Computed values

With PBE0-D3(BJ), we obtain for the gas-phase reaction TaBr → Ta + Br (remark: spin-orbit coupling is treated only roughly; a ground state's spin is unsure) a Ta-Br distance to the leaving ligand in the reactant of 2.397 Å, a total Wiberg-Mayer bond order to the leaving ligand of 1.21, a relaxed force constant of the bond that breaks of 227 N/m, a Bader charge on the leaving ligand in the reactant of -0.55 e and an electronic dissociation energy to unrelaxed fragments of 371 kJ/mol.